{"formula": "cubic RhCo3", "sg": "Pm-3m, cubic", "case": "(311) surface plane, 4.3 Å thick", "xc": "DFT-HSE06", "work function φ [eV]": 4.39}
{"formula": "LaIrSn3", "sg": "I4mm", "case": "(100) surface, 7.1 Å film", "xc": "optPBE-vdW", "work function φ [eV]": 4.23}
{"formula": "tetragonal NbV5W4", "sg": "P4/mmm, tetragonal", "case": "(110) surface plane, 4.3 Å thick", "xc": "MS-B86bl", "work function φ [eV]": 4.54}
{"formula": "Mg2ZrRh", "sg": "P4mm", "case": "(110) surface, 9.2 Å film", "xc": "DFT-PBEsol", "work function φ [eV]": 3.90}
{"formula": "orthorhombic Mg4YAg", "sg": "Pmma, orthorhombic", "case": "(001) surface plane, 22.9 Å thick", "xc": "DFT-HSE06", "work function φ [eV]": 3.31}
{"formula": "trigonal CaMn2Sb2", "sg": "P-3m1, trigonal", "case": "(11-20) surface plane, 4.2 Å thick", "xc": "DFT-PBEsol", "remark": "not the ground state", "work function φ [eV]": 3.99}
{"formula": "orthorhombic YNbIr2Sb2", "sg": "Pmn21, orthorhombic", "case": "(100) surface plane, 8.9 Å thick", "xc": "DFT-PBEsol", "work function φ [eV]": 4.02}
{"formula": "Ir3Pt", "sg": "I4/mmm", "case": "(100) surface, 3.8 Å film", "xc": "DFT-PBEsol", "work function φ [eV]": 5.84}
{"formula": "AlB2", "sg": "P6/mmm", "case": "(10-11) surface, 6.1 Å film", "xc": "SCAN+rVV10", "work function φ [eV]": 4.61}
{"formula": "Ag4Cu", "sg": "P4/nmm", "case": "(101) surface, 11.3 Å film", "xc": "GAM", "remark": "doubtful", "work function φ [eV]": 4.08}
{"formula": "tetragonal Hf3TaFe4", "sg": "P4/mmm, tetragonal", "case": "(110) surface plane, 10.9 Å thick", "xc": "r²SCAN+rVV10", "work function φ [eV]": 4.58}
{"formula": "orthorhombic Ca2LaIr", "sg": "Pnma, orthorhombic", "case": "(100) surface plane, 11.3 Å thick", "xc": "mBEEF", "work function φ [eV]": 2.96}
{"formula": "Fe3Ga2", "sg": "R-3m", "case": "(11-20) surface, 4.0 Å film", "xc": "DFT-r2SCAN", "work function φ [eV]": 4.48}
{"formula": "La3Y2Au3", "case": "(001) film, about 11 Å thick (on the ordered crystal's own axes), with Sc for the outermost Y", "xc": "DFT-PBEsol", "work function φ [eV]": 2.99}
{"formula": "orthorhombic CoPd5", "sg": "Cmmm, orthorhombic", "case": "(100) surface plane, 3.8 Å thick", "xc": "HSE03", "work function φ [eV]": 4.77}
{"formula": "V8Au", "sg": "I4/mmm", "case": "(110) surface, 12.5 Å film", "xc": "HISS", "work function φ [eV]": 4.59}
{"formula": "Fe3SnGe", "case": "(10-11)-oriented film, thickness ≈ 8 Å, indices referred to the ordered cell", "xc": "DFT-PBEsol", "work function φ [eV]": 4.59}
{"formula": "rhombohedral Nb2V3Mo2", "sg": "R-3m, rhombohedral", "case": "(0001) surface plane, 18.7 Å thick", "xc": "optB88-vdW", "work function φ [eV]": 3.55}
{"formula": "monoclinic ZrTi2SnSe8", "sg": "C2/m, monoclinic", "case": "2D sheet, 2-layer-thick film", "xc": "HSE06+D3(BJ)", "work function φ [eV]": 6.00}
{"formula": "Sc5SiS5", "sg": "C2/m", "case": "(100) surface, 5.5 Å film", "xc": "DFT-r2SCAN", "work function φ [eV]": 3.91}
{"formula": "RhSn2", "case": "(101)-oriented film, thickness ≈ 11 Å, Pb substituted for the outermost Sn", "xc": "DFT-HSE06", "work function φ [eV]": 4.13}
{"formula": "Ca2Ni2Ge", "case": "(100) film, about 9 Å thick (on the ordered crystal's own axes), with Sr for the outermost Ca", "xc": "DFT-r2SCAN", "work function φ [eV]": 2.44}
{"formula": "HfTaS2Se2", "case": "2D sheet", "xc": "DFT-PBEsol", "work function φ [eV]": 5.05}
{"formula": "tetragonal Ta4Ru3Al", "sg": "P4/mmm, tetragonal", "case": "(110) surface plane, 10.6 Å thick", "xc": "v2-sregTM", "work function φ [eV]": 4.52}